Calculated properties

formula & symmetry & functional & remark & net moment [μB per atom] \\
\hline
monoclinic GaTe & C2/m & DFT-r2SCAN & - & 0.00 \\
Na2Mn2GeO5 & Pnma & DFT-r2SCAN & - & 0.00 \\
cubic barium cerium platinum oxide (Ba2CePtO6) & Fm-3m, #225 & DFT-HSE06 & - & 0.00 \\
monoclinic palladium niobium oxide (PdNbO4) & Pc, #7 & DFT-r2SCAN & the magnetic order is undecided & 0.01 \\
orthorhombic niobium germanide (Nb7Ge) & Pmna, #53 & DFT-r2SCAN & - & 0.00 \\
tetragonal SrLuCuFeO5 & P4mm, #99 & r2SCAN+U & - & 0.00 \\
triclinic Ag2HfGeO5 & P-1, #2 & DFT-r2SCAN & - & 0.00 \\
tetragonal lead indium telluride (PbIn4Te3) & I4/mcm, #140 & r2SCAN+rVV10 & - & 0.00 \\
monoclinic barium palladium aluminum oxide (BaPdAl2O5) & C2, #5 & DFT-r2SCAN & - & 0.00 \\
monoclinic calcium copper selenide (Ca2CuSe3) & P2_1/c, #14 & DFT-r2SCAN & - & 0.00 \\
tetragonal barium titanium nitride (BaTiN2) & P4/nmm, #129 & DFT-r2SCAN & - & 0.00 \\
trigonal scandium vanadium telluride (Sc2VTe5) & P-3m1, #164 & r2SCAN+rVV10 & - & 0.00 \\
orthorhombic samarium manganese aluminum germanide (SmMnAlGe) & Cmcm, #63 & DFT-r2SCAN & 4f moments left out & 0.00 \\
tetragonal Cu2AtI & I-42d, #122 & DFT-r2SCAN & - & 0.00 \\
SrRu2SiBi2 & P1 & DFT-r2SCAN & the magnetic order is undecided & 0.01 \\
CsCuHfS3 & P21/m & DFT-r2SCAN & - & 0.00 \\
triclinic tin germanide (SnGe2) & P-1, #2 & DFT-r2SCAN & - & 0.00 \\
tetragonal thorium iridium sulfide (Th2IrS) & I4_1/amd, #141 & DFT-r2SCAN & - & 0.00 \\
cubic intermetallic Co3Zn & Pm-3m, #221 & DFT-r2SCAN & - & 1.31 \\
Al5BiP4 & Cm & r2SCAN+rVV10 & - & 0.00 \\
cubic Cu3Ga3Al2P2Se6 & I-43m, #217 & r2SCAN+rVV10 & - & 0.00 \\
Be7SiB2C2 & Fd-3m & DFT-r2SCAN & - & 0.00 \\
orthorhombic nickel copper silicide (Ni2CuSi2) & Pmc2_1, #26 & DFT-r2SCAN & - & 0.00 \\
tetragonal Fe2GeO5 & P4_2/mbc, #135 & DFT-HSE06 & - & 0.00 \\
rhombohedral Nb3SbS6 & R-3m, #166 & r2SCAN+rVV10 & - & 0.00 \\
tetragonal intermetallic VCo2Ir & P4/mmm, #123 & DFT-r2SCAN & - & 0.43 \\
LuIrO4 & Pnnm & DFT-HSE06 & - & 0.00 \\
rhombohedral magnesium aluminum nitride (Mg3Al3N5) & R3m, #160 & DFT-HSE06 & - & 0.00 \\
triclinic Sb2SiS5 & P1, #1 & r2SCAN+rVV10 & - & 0.00 \\
BaTiAs2 & Cccm & DFT-r2SCAN & - & 0.00 \\
hexagonal Mn3Fe3Ge2B & P-62m, #189 & DFT-r2SCAN & - & 1.77 \\
monoclinic ruthenium tantalum oxide (RuTa2O7) & P2_1/c, #14 & r2SCAN+rVV10 & - & 0.00 \\